Calculated properties

Compound  Symmetry  Case  Theory  Volume [Å³ per atom]
WPtS3Se  No. 8  -  rVV10  20.4
NiIn2  Fm-3m  -  r2SCAN-L  19.9
CaSc2Rh3  No. 123  -  PET-OMat-S (machine-learned potential)  17.9
MnIr2  Cmmm  +3.6% uniaxial strain along [010]  SevenNet-l3i5 (machine-learned potential)  13.6
BaMgAu2  R-3m  -  HSE03  27.5
Co4HfNbSi4  No. 65  +1.6% uniaxial strain along [100]  GGA-PBEsol  12.8
PdWP2  No. 194  -  r2SCAN+rVV10  15.0
ScInS2  R-3m  -  HSE03  22.8